DFT results

When VCo4Al5 (P4/mmm) is calculated with GGA-PBEsol, the cell parameter a is 2.800 Å, the unit-cell edge length c is 15.03 Å, the mass density is 5.939 g/cm³, the nearest-neighbor distance averaged over all atoms is 2.463 Å and the shortest nearest-neighbor distance is 2.437 Å.
We ran PET-OMat-S (machine-learned potential) on Hf2CSb (P63/mmc) and found that its G_Hill is 72.22 GPa, its polycrystalline Young's modulus (Hill) is 185.8 GPa, its elastic stiffness constant C11 is 222.1 GPa, its elastic stiffness constant C12 is 109.6 GPa, its elastic stiffness constant C13 is 103.0 GPa and its elastic stiffness constant C33 is 231.8 GPa.
When a (110) slab of La2AgP2O (C2/m) (thickness t = 8.0 Å) is calculated with r²SCAN, the E_vac − E_VBM is 3.21 eV.
When Sn substituting for Ta in TaSi2 (P3212) (1 in 9) is calculated with HSE, the DOS near E_F (about ±0.4 eV) is 0.251 states/eV per atom.
When a (010) slab of gadolinium niobium oxide (GdNbO4) (P2/c) (thickness t = 10.9 Å) is calculated with mTASK, the maximum local spin moment is 6.777 μ_B.
When a neutral Sr monovacancy (site 2 of 2) in strontium vanadium nitride (Sr3VN3) (Cmcm) (periodic cell with 28 atoms) is calculated with DFT-LDA, the total magnetization of the cell is 2 μ_B and the maximum local spin moment is 0.500 μ_B.
We ran PBEsol+DMFT on potassium sodium iron oxide (K2NaFeO3) (Cmme) and found that its maximum long-time d-shell magnetic moment in the paramagnetic phase is 4.632 μ_B and its largest instantaneous d-shell moment m_inst is 4.666 μ_B.
We ran r²SCAN on a substitutional Ru impurity at the Ir site in strontium iridium oxide (Sr5Ir3O12) (P-62m) (1 of 6 replaced) (remark: doubtful: the cells may be in different spin or electronic states, so their differences needn't come from the stated change) and found that its DOS near E_F (about ±0.4 eV) is 0.289 states/eV per atom.